| Formula | Symmetry | Theory | L* value | Color coordinate a* | CIELAB yellow-blue coordinate b* | Metric chroma C*_ab |
|---|---|---|---|---|---|---|
| Zr5Sn3Ge | P63/mcm | r2SCAN meta-GGA | 75 | 3 | 3 | 4 |
| Ta2V3B6 | Cmmm | r2SCAN meta-GGA | 77 | 1 | 3 | 3 |
| Sr2PtGa2 | C2/m | r2SCAN meta-GGA | 83 | -4 | 15 | 15 |
| ScPd2AuZn2 | P-3m1 | r2SCAN meta-GGA | 75 | 4 | 6 | 7 |
| HfZr4 | Imma | r2SCAN meta-GGA | 80 | 1 | 1 | 2 |
| AgTe2Se3 | I4/mmm | r2SCAN+rVV10 | 89 | 1 | -3 | 3 |
| In6GaSn5 | Immm | r2SCAN meta-GGA | 94 | 0.00 | 0.00 | 0.00 |
| Sc5Rh6Al | Immm | r2SCAN meta-GGA | 73 | 5 | 15 | 16 |
| TiNbVZn | P4mm | r2SCAN meta-GGA | 78 | 2 | -2 | 3 |
| ScMoB4 | Immm | r2SCAN meta-GGA | 77 | -3 | 6 | 6 |
| Mg2Ti2Ir3 | R-3m | r2SCAN meta-GGA | 74 | 1 | 1 | 2 |
| La4IrPTe2 | P2/m | r2SCAN+rVV10 | 67 | -4 | -1 | 5 |
| AlZr4Se8 | F-43m | r2SCAN meta-GGA | 64 | -6 | -5 | 8 |
| BaSr3In3 | R-3m | r2SCAN meta-GGA | 71 | 7 | -13 | 14 |
| In2Ga7Sn | Cmmm | r2SCAN meta-GGA | 93 | 0.00 | -1 | 1 |
| Ti2Ni2In | P4_2/mnm | r2SCAN meta-GGA | 81 | 2 | 3 | 3 |
| Y3Ag5Al6 | Immm | r2SCAN meta-GGA | 81 | 1 | 6 | 6 |
| MgIn3Ga4 | C2/m | r2SCAN meta-GGA | 94 | 0.00 | -1 | 1 |
| MgRh2Al10 | Cmcm | r2SCAN meta-GGA | 85 | -1 | -1 | 1 |
| Cu3AuSn | P2_13 | r2SCAN meta-GGA | 90 | 0.00 | 12 | 12 |
| Y3Pt2AuZn3 | P-62m | r2SCAN meta-GGA | 77 | -8 | -1 | 8 |
| Sr8PdGe2 | C2/m | r2SCAN meta-GGA | 70 | 2 | -4 | 4 |
| V6NiGa | Pm-3 | r2SCAN meta-GGA | 85 | -1 | 6 | 6 |
| Ti5MoIr4 | P4/mmm | r2SCAN meta-GGA | 78 | 0.00 | 2 | 2 |
| AgGa7Al3 | P3m1 | r2SCAN meta-GGA | 93 | 0.00 | -1 | 1 |
| SrPt2Cd4 | P4_2/mnm | r2SCAN meta-GGA | 81 | 6 | 5 | 8 |
| Hf2W2C3 | C2/m | r2SCAN meta-GGA | 74 | 0.00 | -1 | 1 |
| ScRuRhGe | F-43m | r2SCAN meta-GGA | 76 | 1 | 8 | 8 |
| NaPtF6 | R-3 | r2SCAN meta-GGA | 47 | -10 | 0.00 | 10 |
| Sc5SnBi4 | I4/m | r2SCAN+rVV10 | 72 | 0.00 | -2 | 2 |
| SrPt5Ga2 | Immm | r2SCAN meta-GGA | 81 | 0.00 | -2 | 2 |
| La2RhPd | C2/m | r2SCAN meta-GGA | 78 | -3 | 3 | 4 |